With AM05, we obtain for a (001) slab of orthorhombic Au₅Cu₆Zn [Immm] (11.8 Å slab) a calculated band gap Eg of 0.00 eV.
Calculations on a (101̄0) slab of hexagonal Ca₃NiAl₃Si₂ [P6̄2m] (5.9 Å slab) with HISS yield a calculated band gap Eg of 0.00 eV.
Calculations on a (112̄0) slab of hexagonal TaWC₂ [P6̄m2] (5.9 Å slab) with SOGGA yield a calculated band gap Eg of 0.00 eV.
Calculations on orthorhombic ordered Ta₀.₅Nb₁.₅C [Pmn2₁] with DFT (LDA) yield a calculated band gap Eg of 0.00 eV.
Calculations on a (010) slab of monoclinic ordered Cd₀.₄Zn₀.₆S [Cm] (3.9 Å slab) with DFT-r2SCAN yield a calculated band gap Eg of 2.89 eV.
Calculations on the (10-11) surface of Mg6Pt2Ag [P-3m1] (3.6 Å film) with DFT-r2SCAN yield a calculated band gap Eg of 0.00 eV.
With DFT-PBEsol, we obtain for a (100) slab of tetragonal BaSr₃Sb₂O [I4mm] (7.4 Å slab) a calculated band gap Eg of 0.00 eV.
With sX-LDA, we obtain for monoclinic TeS₂ [C2] (remark: doubtful: the step to a band edge, which was taken from another method's bands, may not hold here) a calculated band gap Eg of 1.67 eV.